When a Ga atom (in CH3Ga; bonded to C, and to 3 Ru of the surface) of reacted GaMe3 (split into CH3Ga (on Ru) and 2 × CH3 (on Ru)) on adsorbate-free Ru (0001) facet (at a coverage of 0.99/nm²) is calculated with r2SCAN ΔSCF on r2SCAN+rVV10 geometries (remark: its lab check passed, but had no case like this; its calibration, in a metal, may not carry over; other products may be lower), the core-level Ga 2p3/2 binding energy (from the Fermi level, calibrated to one measured line) is 1116.04 eV.

When the hydroxylated (010) surface of β-Ga₂O₃ with OH densities of 5.8 nm⁻² (terminal) and 5.8 nm⁻² (bridging) is calculated with PBEsol ΔSCF on r2SCAN+rVV10 geometries (remark: its lab check passed, but had no case like this; its calibration, in a metal, may not carry over), the core-level Ga 2p3/2 binding energy (interior line, about 6 Å deep, from the vacuum level, calibrated to one measured line) is 1122.23 eV.